First-principles data

- Ti in P63/mmc, free-standing 0.42 nm diameter [10-10] nanowire, 4 atoms per repeat: DFT (r2SCAN) (remark: magnetic here, unlike the bulk, perhaps spuriously; a lower magnetic state may have been missed) largest atomic moment, m_max 1.30 μ_B, Σμ_i over all atoms in the 4-atom cell 5.20 μ_B